Computed values

[r2SCAN molecular dynamics] (0001) surface of α-quartz SiO2 bearing 9.7 geminal silanols per nm², one impact of a neutral 25 eV Ar atom, incident along the normal, aimed at a point 0.1 Å from the highest Si atom, on a line that passes 1.36 Å from O at the top and 1.42 Å from O 0.2 Å below the top, slab at 0 K, at the moment of the greatest force on the projectile (remark: one trajectory, not a mean): instantaneous force on the projectile = 28.0 eV/Å, projectile–nearest Si distance = 1.64 Å, depth of the projectile relative to the highest host atom (positive below, negative above) = -0.53 Å